* amorphous SiO2 with 2.1 OSiMe3 and 2.1 OH per nm², etch step (*O)3Si(OH) + HF(g) + HF(g) → (*O)2SiF(OH) + *OH + HF(g) (HF breaking the Si-O back bond, with a second HF as the proton's relay), at the Si that starts bonded to O at 1.60, O at 1.61, O at 1.62 and O at 1.65 Å, whose 1.60 Å bond breaks, 1.45 nm² cell: r2SCAN+rVV10 (remark: not checked against measurements; one patch of a glass that a learned potential made; one site of one small amorphous model) ΔE$_{ads}$ of the co-adsorbed reactant pair (negative if favorable) -1.18 eV, overall reaction energy (isolated reactants to isolated products) 0.42 eV, E(separated products) − E(separated reactants) at the best site found -1.02 eV, ΔE (separated reactants → adsorbed products) -0.06 eV